Cu (Fm3̄m), Mo_Cu-O_i pair, 108-site supercell, 1.91 Å apart, sharing 4 host neighbours, O beside 5 Cu / RPBE on rescaled r2SCAN geometries (remark: not checked against measurements) / binding energy (positive for attraction): 0.728 eV